Simulation summary

Crystal, Space group, System, Functional, Result
RuN2, Pnnm, "Br substituting for N, 1 in 16", LDA, D(E) averaged from about 0.4 eV below to about 0.4 eV above EF 0.476 states/eV per atom
CaPtGe, P31m, "Si substituting for Ge, substitution level 1/9", r2SCAN, D(E) averaged from about 0.4 eV below to about 0.4 eV above EF 0.403 states/eV per atom
Mg₂YCu₉, R3̄m, "Au substituting for Cu (site 1 of 3), 11.1% Au doping", HSE06, D(E) averaged from about 0.4 eV below to about 0.4 eV above EF 0.348 states/eV per atom
CaIrNiP₂, I4̄m2, "C substituting for P, substitution level 1/10", PBEsol, D(E) averaged from about 0.4 eV below to about 0.4 eV above EF 0.490 states/eV per atom
TaMo3Ge4Si4, Pm, "Ga substituting for Si (next to 3 Ge, 3 Mo, 2 Si and 1 Ta), 6.25% Ga", r2SCAN, D(E) averaged from about 0.4 eV below to about 0.4 eV above EF 0.242 states/eV per atom
Y₆C₃Se₂, C2/m, "neutral vacant Se site, supercell size: 33 atoms", r2SCAN, D(E) averaged from about 0.4 eV below to about 0.4 eV above EF 0.433 states/eV per atom
Ta₄AuC₃, P6₃/mmc, -, vdW-DF2, D(E) averaged from about 0.4 eV below to about 0.4 eV above EF 0.397 states/eV per atom
Zr₃TaSe₇Te, Cm, -, rVV10, D(E) averaged from about 0.4 eV below to about 0.4 eV above EF 0.362 states/eV per atom
AgNi5Te8, I-4m2, "neutral Ni vacancy (6-fold site), 28-atom cell", r2SCAN+rVV10, D(E) averaged from about 0.4 eV below to about 0.4 eV above EF 0.633 states/eV per atom
Sr₂Ir₃CuGa₄, P4̄m2, -, HSEsol, D(E) averaged from about 0.4 eV below to about 0.4 eV above EF 0.369 states/eV per atom
SrCaCu2P2, P-3m1, "neutral Ca-on-Cu antisite, 24-atom cell", PBEsol, D(E) averaged from about 0.4 eV below to about 0.4 eV above EF 0.311 states/eV per atom
4H(b)-TaSe₂, -, "Na substituting for Ta (site 2 of 2), 25% Na doping", LDA, D(E) averaged from about 0.4 eV below to about 0.4 eV above EF 0.561 states/eV per atom
Ca₅Zn₂Al, Fmmm, "Hg substituting for Zn, substitution level 1/8", LDA, D(E) averaged from about 0.4 eV below to about 0.4 eV above EF 0.869 states/eV per atom
WReSSe₃, Pmn2₁, -, r2SCAN+rVV10+SOC, D(E) averaged from about 0.4 eV below to about 0.4 eV above EF 0.446 states/eV per atom
Rh4CoAl5, P4/mmm, "Ru substituting for Co, 1 in 4", r2SCAN, D(E) averaged from about 0.4 eV below to about 0.4 eV above EF 0.227 states/eV per atom; spin polarization near EF 11.28 %
ScHfTi₂Sb₂, I4mm, "Mo substituting for Ti, substitution level 1/10", HISS, D(E) averaged from about 0.4 eV below to about 0.4 eV above EF 0.477 states/eV per atom
Sc₂MnNi₃, P6₃/mmc, -, SCAN+rVV10, D(E) averaged from about 0.4 eV below to about 0.4 eV above EF 0.651 states/eV per atom; spin polarization near EF -15.08 %; highest spin magnetic moment among all atomic sites 3.353 μB
ordered Mg₁.₅Zn₁.₅La, R3m, "neutral antisite La on the Mg sublattice (next to 4 La, 4 Mg and 6 Zn), supercell size: 32 atoms", HSE06, D(E) averaged from about 0.4 eV below to about 0.4 eV above EF 0.400 states/eV per atom
TaW3Se8, Imm2, -, vdW-DF2, D(E) averaged from about 0.4 eV below to about 0.4 eV above EF 0.298 states/eV per atom
HfZrCTe, P3̄m1, "neutral vacant C site (next to 6 Zr), supercell size: 32 atoms", HSE06, D(E) averaged from about 0.4 eV below to about 0.4 eV above EF 0.301 states/eV per atom
A15 Ti₃Ir, -, -, vdW-DF3-opt2, D(E) averaged from about 0.4 eV below to about 0.4 eV above EF 1.353 states/eV per atom
Ca2Mg3Zn, R-3m, "neutral Zn-on-Mg antisite, 24-atom cell", r2SCAN+D3(BJ), D(E) averaged from about 0.4 eV below to about 0.4 eV above EF 0.591 states/eV per atom
Hf₄GeC₂P, P6̄m2, "Si substituting for C, substitution level 1/8", SG4, D(E) averaged from about 0.4 eV below to about 0.4 eV above EF 0.320 states/eV per atom
Zr₆IrSb₂, P31m, "neutral antisite Sb on the Zr sublattice (14-fold site), supercell size: 27 atoms", HISS, D(E) averaged from about 0.4 eV below to about 0.4 eV above EF 0.493 states/eV per atom
MgIr₂In, Fm3̄m, "neutral vacant In site, supercell size: 32 atoms", LDA, D(E) averaged from about 0.4 eV below to about 0.4 eV above EF 0.653 states/eV per atom
RuO2, P42/mnm, "F substituting for O, 1 in 16", rVV10, D(E) averaged from about 0.4 eV below to about 0.4 eV above EF 0.665 states/eV per atom
Ta2W2S7Te, P1, "Sc substituting for Ta (4-fold site), 1 in 4", LDA, D(E) averaged from about 0.4 eV below to about 0.4 eV above EF 0.466 states/eV per atom
Sc₂MoAl₃, R3̄m, "neutral antisite Mo on the Sc sublattice, supercell size: 24 atoms", MN12-SX, D(E) averaged from about 0.4 eV below to about 0.4 eV above EF 0.499 states/eV per atom
Ta₂Sn₃SSe₉, P3m1, "neutral vacant Ta site (site 1 of 2), supercell size: 45 atoms", HSE06+D3(BJ), D(E) averaged from about 0.4 eV below to about 0.4 eV above EF 0.203 states/eV per atom
Mg₂Rh₅CoB₂, P4/mbm, "neutral vacant Co site, supercell size: 40 atoms", optPBE-vdW, D(E) averaged from about 0.4 eV below to about 0.4 eV above EF 0.574 states/eV per atom; spin polarization near EF -27.94 %; total magnetization of the cell 8.284 μB; highest spin magnetic moment among all atomic sites 2.042 μB
MgScNiCu, F4̄3m, "Hf substituting for Sc, substitution level 1/8", r2SCAN, D(E) averaged from about 0.4 eV below to about 0.4 eV above EF 0.625 states/eV per atom
La₃Pd₂CuIn₃, P31m, -, AM05, D(E) averaged from about 0.4 eV below to about 0.4 eV above EF 0.616 states/eV per atom